DFT results

Al at the Rh Σ11 (113) symmetric tilt GB with [1-10] tilt axis (fcc), 0.84 nm² per solute atom
functional: r2SCAN
remark: not checked against measurements
free-surface segregation energy, ΔE_seg^FS, relative to substitutional solute in bulk Rh, for the lowest-energy site on either fracture surface (negative = segregation favored): -0.22 eV